Simulation summary

single gas-phase pair of neutral Se and I atoms, lowest-energy electronic solution found | scalar-relativistic r²SCAN | energy of the next electron configuration found above the lowest at 0.3 Å separation 0.14 eV | energy of the next electron configuration found above the lowest at 0.35 Å separation 0.27 eV | energy of the next electron configuration found above the lowest at 0.4 Å separation 0.82 eV | energy of the next electron configuration found above the lowest at 0.6 Å separation 0.41 eV | energy of the next electron configuration found above the lowest at 0.7 Å separation 0.29 eV | energy of the next electron configuration found above the lowest at 0.8 Å separation 0.76 eV
an isolated pair of neutral Sc and Ba atoms, lowest electronic state found | scalar-relativistic r²SCAN | energy of the next electron configuration found above the lowest at 1.2 Å separation 0.56 eV | energy of the next electron configuration found above the lowest at 1.4 Å separation 0.33 eV | energy of the next electron configuration found above the lowest at 1.5 Å separation 0.22 eV | energy of the next electron configuration found above the lowest at 1.6 Å separation 0.49 eV | energy of the next electron configuration found above the lowest at 1.8 Å separation 0.65 eV | energy of the next electron configuration found above the lowest at 2 Å separation 0.34 eV
single gas-phase pair of neutral O and Mn atoms, lowest-energy electronic solution found | scalar-relativistic r²SCAN | energy of the next electron configuration found above the lowest at 0.125 Å separation 0.71 eV | energy of the next electron configuration found above the lowest at 0.15 Å separation 0.50 eV | energy of the next electron configuration found above the lowest at 0.2 Å separation 0.39 eV | energy of the next electron configuration found above the lowest at 0.25 Å separation 0.77 eV | energy of the next electron configuration found above the lowest at 0.3 Å separation 0.59 eV | energy of the next electron configuration found above the lowest at 0.35 Å separation 0.25 eV